First-principles data

Crystal & Symmetry & Method & Remark & Formation energy [eV per atom] \\
\hline
K₂SCl₆ & C2/m & r²SCAN & - & -1.15 \\
Mg₅Pt₂ & C2/c & HSE & doubtful: it includes the strain energy of another functional's geometry & -0.69 \\
LaPtBi & P63mc & r²SCAN & - & -1.09 \\
CoNi₅ & P6̄m2 & HSE & doubtful: it includes the strain energy of another functional's geometry & 0.00 \\
ordered Zr₀.₇₅Ti₀.₂₅CoGe & Cm & HSE & - & -0.47 \\
ordered Hf₀.₈Ti₀.₂N & I4/m & SevenNet-l3i5 (machine-learned potential) & - & -1.78 \\
TaNi2Al & Fm-3m & r²SCAN & - & -0.47 \\
ZrNi₂Sn & P6₃/mmc & HSE & doubtful: it includes the strain energy of another functional's geometry & -0.58 \\